SnLi2GeSe2S2 (Cm)
functional: BEEF-vdW
formation enthalpy: -0.79 eV atom⁻¹

SnZn2SiAs3P (P1)
functional: PBEsol
formation enthalpy: -0.18 eV atom⁻¹

InAl3Mg2O8 (Cm)
functional: LDA
formation enthalpy: -3.00 eV atom⁻¹

Cd4PbSe5 (Imm2)
functional: LDA
formation enthalpy: -0.45 eV atom⁻¹

RhAlW2 (Pmm2)
functional: r2SCAN+SOC
formation enthalpy: -0.06 eV atom⁻¹

BaZn2Sb (P4mm)
functional: PET-OMat-S (machine-learned potential)
formation enthalpy: -0.23 eV atom⁻¹

SrPdO3 (P6322)
functional: r2SCAN+D3(BJ)
formation enthalpy: -1.65 eV atom⁻¹

AlGaTe2 (Pnma)
functional: MS2
remark: doubtful: it includes the strain energy of another functional's geometry
formation enthalpy: -0.31 eV atom⁻¹

ZrTiCu4In2 (P4/mmm)
functional: OFR2
formation enthalpy: -0.21 eV atom⁻¹

Cd5S3SeTe (Imm2)
functional: PBEsol
formation enthalpy: -0.56 eV atom⁻¹

RuK2O2Cl4 (I4/mmm)
functional: PBEsol
formation enthalpy: -1.27 eV atom⁻¹

ScBa2O4 (I4/mmm)
functional: vdW-DF2
formation enthalpy: -3.18 eV atom⁻¹